crystal  space group  method  result
RaNiI6  R-3m  r2SCAN+rVV10  magnetic moment per atom 0.04 μ_B/atom
LaNi₃B₂  P6/mmm  r²SCAN  crystallographic density Dx 7.94 g/cm3; decomposition energy ΔEd (compound minus competing phases) 156 meV atom⁻¹; atomization energy per atom 5.36 eV atom⁻¹; density of states at the Fermi energy 0.67 per eV per atom
BaYCuSe₃  Cmcm  GGA-PBE  crystallographic density Dx 5.57 g/cm3; decomposition energy ΔEd (compound minus competing phases) -57 meV atom⁻¹; atomization energy per atom 4.52 eV atom⁻¹
Li₂FeO₃  R3  r2SCAN+U  site magnetic moment (max.) 3.93 Bohr magnetons; Js 0.00 T; energy of the lowest non-ferromagnetic order relative to the ferromagnetic state -3 meV per magnetic atom
CdInAlTe₄  I4̄  HSE  calculated energy band gap 1.67 eV
ZrCl  P4̄3m  r2SCAN+rVV10  magnetic moment per atom 0.00 μ_B/atom
Rb₂Au₂Si  Fd3̄m  GGA-PBE  formation energy from the elements -0.17 eV atom⁻¹
NaSc(CO₃)₂  R3̄  HSE  calculated direct gap Eg^dir 6.27 eV